DFT results

trigonal Pb5Sn6Si5 (P3m1, no. 156) | TPSS | density of states N(E) averaged over approximately EF ± 0.4 eV: 0.253 states/eV per atom
FePt6Ni (P4/mmm) | PBEsol+DMFT | maximum PM-phase persistent d-shell moment: 2.927 μ_B | maximum equal-time d-shell moment: 3.084 μ_B
CaTi2In4 (I4/mmm) | PBEsol | density of states N(E) averaged over approximately EF ± 0.2 eV: 0.892 states/eV per atom | Hill-averaged shear modulus GH: 43.64 GPa | Young's modulus E in the Hill approximation: 110.0 GPa | elastic stiffness coefficient c11: 118.3 GPa | elastic stiffness coefficient c12: 63.81 GPa | elastic stiffness coefficient c13: 51.67 GPa
orthorhombic Cu2Rh5 (Immm, no. 71), -2.4% uniaxial strain along [001] | PET-OMAD-S (machine-learned potential) | energy relative to the unstrained structure: 7.484 meV atom⁻¹ | uniaxial tensile stress (negative in compression): -8.124 GPa
RuNiAl (P3m1) | PET-OMat-S (machine-learned potential) (remark: without LO-TO splitting) | highest-frequency Γ mode without LO–TO splitting: 367 cm⁻¹
monoclinic PbRb2Cl4 (C2/m, no. 12) | BEEF-vdW | enthalpy of formation: -1.80 eV atom⁻¹
tetragonal AlLu4Mg3 (P4/mmm, no. 123), on the lattice of Mg3Sc4Al | r2SCAN | elastic stiffness coefficient c33: 93.73 GPa | elastic stiffness coefficient c44: 78.78 GPa | νH: 0.261 | longitudinal wave speed cL in a polycrystal: 4.161 km s⁻¹ | polycrystalline transverse sound velocity: 2.367 km s⁻¹ | θD from the mean sound velocity: 278.8 K
K2MnGeF6 (R-3), spins 120° spiral | HSE06 | total magnetic moment per atom: 0.00 μ_B/atom